First-principles data

a learned potential (on structures that it relaxed and DFT didn't) gives NaAl2F7 (Imma) (ion: Na, by: vacancy, directions: 1) a migration barrier for Na by vacancies, by a learned potential of 0.28 eV.
the learned potential PET-MAD (on structures that it relaxed and DFT didn't) predicts that Na3ScBr6 (P21/c) (ion: Na, by: vacancy) has a migration barrier for Na by vacancies, by a learned potential of 0.54 eV and a migration barrier for Na by vacancies in all three directions, by a learned potential of 0.54 eV.
the learned potential PET-MAD (on structures that it relaxed and DFT didn't) gives NaNbN2 (R-3m) (ion: Na, by: vacancy) a migration barrier for Na by vacancies, by a learned potential of 0.86 eV.
the learned potential PET-MAD (on structures that it relaxed and DFT didn't) predicts that Na2BeF4 (Fddd) (ion: Na, by: vacancy) has a migration barrier for Na by vacancies, by a learned potential of 0.20 eV and a migration barrier for Na by vacancies in all three directions, by a learned potential of 0.83 eV.